We ran r2SCAN-D4//ωB97X-D3(BJ) on gaseous HSCH2CH2SH (name: 1,2-ethanedithiol) (remark: this method's mean absolute error is over its lab check's limit) and found that its vertical ionization potential is 8.75 eV.

When gaseous ZrCl(NH2)3 (name: triamidochlorozirconium) is calculated with B2GP-PLYP-D3(BJ)//ωB97X-D3(BJ) (remark: not checked against measurements), the vertical ionization potential is 9.59 eV and the IE_ad is 8.62 eV.

When gaseous GeHMeCl (name: chlorohydrido(methyl)germanium) is calculated with B2GP-PLYP-D3(BJ)//ωB97X-D3(BJ) (remark: not checked against measurements), the vertical ionization potential is 8.41 eV, the IE_ad is 7.37 eV, the EA_vert is 1.25 eV, the adiabatic electron affinity Eea is 2.07 eV and the vertical detachment energy of the anion is 2.69 eV.

When gaseous TeI2 (name: tellurium diiodide) is calculated with B2GP-PLYP-D3(BJ)//ωB97X-D3(BJ) (remark: not checked against measurements), the vertical ionization potential is 8.06 eV, the IE_ad is 8.12 eV and the adiabatic electron affinity Eea is 2.63 eV.

When gaseous Ti(NH2)3(NMe2) (name: triamido(dimethylamido)titanium) is calculated with PBE0-D3(BJ)//ωB97X-D3(BJ) (remark: not checked against measurements), the vertical ionization potential is 7.97 eV, the IE_ad is 7.01 eV, the adiabatic electron affinity Eea is 0.18 eV and the vertical detachment energy of the anion is 0.76 eV.

When gaseous TaH3 (name: tantalum trihydride) is calculated with CCSD(T)//ωB97X-D3(BJ) (remark: not checked against measurements), the vertical ionization potential is 7.90 eV, the IE_ad is 7.76 eV, the EA_vert is 0.71 eV, the adiabatic electron affinity Eea is 0.87 eV and the vertical detachment energy of the anion is 1.04 eV.

We ran ωB97M-V//ωB97X-D3(BJ) on gaseous Si(nPr)(OMe)2 (name: dimethoxo(propyl)silicon) (remark: not checked against measurements) and found that its vertical ionization potential is 7.01 eV, its IE_ad is 5.63 eV, its EA_vert is 0.46 eV, its adiabatic electron affinity Eea is 1.30 eV and its vertical detachment energy of the anion is 1.98 eV.

We ran CCSD(T)//ωB97X-D3(BJ) on gaseous Cu(NH2)2 (name: diamidocopper) (remark: not checked against measurements) and found that its vertical ionization potential is 8.02 eV, its AIE (cation rearranges) is 7.69 eV, its EA_vert is 1.61 eV, its adiabatic electron affinity Eea is 1.88 eV and its vertical detachment energy of the anion is 2.79 eV.